Simulation summary

cubic scandium oxide (space group Ia-3, No. 206), F substitutional on O, charge +1, atom: Sc with 5 O at 2.03 to 2.14 Å and 1 F at 2.25 Å, 2.3 Å from the defect / HSE06 ΔSCF on r²SCAN geometries (remark: such values missed their lab check, which had only other elements) / scandium 2p core-electron binding energy minus its value at the same site in the defect-free lattice: 0.51 eV / Sc 2p BE shift referenced to the mean over Sc sites in the pristine host: 0.48 eV